DFT results

Ga4Al2SbAs5 (P3m1), Be substituting for Al (site 2 of 2), 12.5% Be by GGA-PBEsol (remark: doubtful: the moment doesn't fit the electron count, so bands are partly filled on this k-mesh) -> total magnetization of the cell 0.555 μ_B, maximum atom-resolved spin moment 0.045 μ_B
ordered W0.25Mo0.75S2 (Imm2), neutral point defect Va_Mo (site 2 of 2), 24 atoms per supercell by PBE+D3(BJ) (remark: doubtful: the moment doesn't fit the electron count, so bands are partly filled on this k-mesh) -> total magnetization of the cell 0.979 μ_B, maximum atom-resolved spin moment 0.240 μ_B
willemite-II silicon nitride, neutral point defect Va_N, 28 atoms per supercell by r²SCAN -> total magnetization of the cell 1 μ_B, maximum atom-resolved spin moment 0.104 μ_B
Cs2PtI6 (cesium platinum iodide) (Fm-3m), point defect Ga_Pt, 1 of 4 replaced by GGA-PBEsol (remark: doubtful) -> total magnetization of the cell 0.408 μ_B, maximum atom-resolved spin moment 0.024 μ_B
CrO3 (chromium trioxide) (Ama2), point defect N_O (site 2 of 3), 1 of 24 replaced by LDA -> total magnetization of the cell 1 μ_B, maximum atom-resolved spin moment 0.754 μ_B
ordered MgS0.5Se0.5 (P3m1), point defect Bi_S (site 1 of 2), 1 of 8 replaced by TPSS (remark: doubtful: the moment doesn't fit the electron count, so bands are partly filled on this k-mesh) -> total magnetization of the cell 0.778 μ_B, maximum atom-resolved spin moment 0.285 μ_B
ordered Ge2.5Si0.5N4 (Pm), point defect Ga_Ge (site 1 of 5), 1 of 10 replaced by LAK -> total magnetization of the cell 0.998 μ_B, maximum atom-resolved spin moment 0.192 μ_B
InGaAlP3 (Imm2), neutral point defect Va_In, 30 atoms per supercell by GGA-PBEsol -> total magnetization of the cell 1.073 μ_B, maximum atom-resolved spin moment 0.125 μ_B
MoSeTe (P-6m2), neutral Mo-on-Se antisite, 24-atom cell by rev-vdW-DF2 (remark: doubtful) -> total magnetization of the cell 1.997 μ_B
Al2CO (P-6m2), P substituting for C, 1 in 8 by PBEsol+D3(BJ) -> total magnetization of the cell 0.950 μ_B, maximum atom-resolved spin moment 0.029 μ_B
rhombohedral potassium niobate (R3m), neutral point defect Va_Nb, 35 atoms per supercell by LDA -> total magnetization of the cell 5 μ_B, maximum atom-resolved spin moment 0.682 μ_B
ordered Hf0.75Ti0.25S2 (P2/m), neutral point defect Ti_i, 24 atoms per supercell by PBE+D3(BJ) (remark: doubtful) -> total magnetization of the cell 0.115 μ_B, maximum atom-resolved spin moment 0.046 μ_B
rutile (titanium dioxide), point defect Fe_Ti, 1 of 8 replaced by LDA (remark: doubtful: the moment doesn't fit the electron count, so bands are partly filled on this k-mesh) -> total magnetization of the cell 2.5 μ_B, maximum atom-resolved spin moment 1.801 μ_B
Li4SrSe2I2 (P4/mmm), neutral point defect Va_I (4-fold site), 36 atoms per supercell by GGA-PBEsol -> total magnetization of the cell 1 μ_B, maximum atom-resolved spin moment 0.028 μ_B
zircon-type BTaO4, point defect Si_B, 1 of 6 replaced by GGA-PBE (remark: doubtful) -> total magnetization of the cell 0.074 μ_B, maximum atom-resolved spin moment 0.045 μ_B
wurtzite indium phosphide, neutral point defect Va_In, 36 atoms per supercell by PBE+D3 (remark: doubtful: the moment doesn't fit the electron count, so bands are partly filled on this k-mesh) -> total magnetization of the cell 1.498 μ_B, maximum atom-resolved spin moment 0.239 μ_B
Ge3N4 (P31c), neutral N vacancy (site 3 of 4), 28-atom cell by GGA-PBE (remark: doubtful) -> total magnetization of the cell 0.406 μ_B, maximum atom-resolved spin moment 0.051 μ_B
calcite-type indium borate, point defect N_O, x_N = 4.17% by SCAN -> total magnetization of the cell 1 μ_B, maximum atom-resolved spin moment 0.613 μ_B
tetragonal barium tetrafluorostannate, point defect Bi_Sn, 1 of 4 replaced by SCAN (remark: doubtful) -> total magnetization of the cell 0.333 μ_B, maximum atom-resolved spin moment 0.133 μ_B
KBBF (KBe2BO3F2) (R32), point defect Ge_B, 1 of 4 replaced by PBE+D3 -> total magnetization of the cell 1 μ_B, maximum atom-resolved spin moment 0.200 μ_B
ordered Ga0.5Al0.5N (Cm), neutral point defect Va_N (site 4 of 6), 36 atoms per supercell by LDA (remark: doubtful) -> total magnetization of the cell 0.389 μ_B, maximum atom-resolved spin moment 0.134 μ_B
InAl5N6 (Cm), neutral point defect Va_Al (site 1 of 5), 36 atoms per supercell by GGA-PBEsol -> total magnetization of the cell 3.001 μ_B, maximum atom-resolved spin moment 0.407 μ_B
ordered Na0.5Li0.5NbO3 (R3), neutral point defect Li_Nb (site 1 of 2), 40 atoms per supercell by vdW-DF-cx -> total magnetization of the cell 4 μ_B, maximum atom-resolved spin moment 0.744 μ_B
KPd2O3 (R-3m), point defect Ba_K, 1 of 8 replaced by r²SCAN+rVV10 -> total magnetization of the cell 1 μ_B, maximum atom-resolved spin moment 0.501 μ_B
Zr3Ge3N8 (R3), neutral point defect Va_N (next to 1 Ge and 2 Zr), 28 atoms per supercell by LDA -> total magnetization of the cell 0.991 μ_B, maximum atom-resolved spin moment 0.400 μ_B
Mg2GaVP4 (I-4), neutral point defect Va_Ga, 32 atoms per supercell by GGA-PBEsol -> total magnetization of the cell 3 μ_B, maximum atom-resolved spin moment 0.819 μ_B
ordered GaSe0.5S0.5 (P3m1), point defect I_Se (site 1 of 2), 1 of 8 replaced by PBEsol+D3 (remark: doubtful: the moment doesn't fit the electron count, so bands are partly filled on this k-mesh) -> total magnetization of the cell 0.771 μ_B, maximum atom-resolved spin moment 0.044 μ_B
BaB2S4 (Cc), neutral point defect B_i, 28 atoms per supercell by rSCAN -> total magnetization of the cell 1 μ_B, maximum atom-resolved spin moment 0.121 μ_B
ordered Ga0.5Al0.5P (P-4m2), neutral point defect P_i, 32 atoms per supercell by GGA-PBEsol (remark: doubtful) -> total magnetization of the cell 0.926 μ_B
Mo3VS8 (P-6m2), point defect Br_S (site 2 of 4), x_Br = 12.5% by LDA -> total magnetization of the cell 0.000 μ_B, maximum atom-resolved spin moment 0.001 μ_B
ilmenite-type manganese metagermanate, point defect Bi_Ge, 1 of 8 replaced by LDA -> total magnetization of the cell 0.904 μ_B, maximum atom-resolved spin moment 4.681 μ_B
Ga5AlAs6 (P3m1), neutral point defect Va_As (site 2 of 6), 36 atoms per supercell by GGA-PBEsol (remark: doubtful) -> total magnetization of the cell 0.249 μ_B, maximum atom-resolved spin moment 0.022 μ_B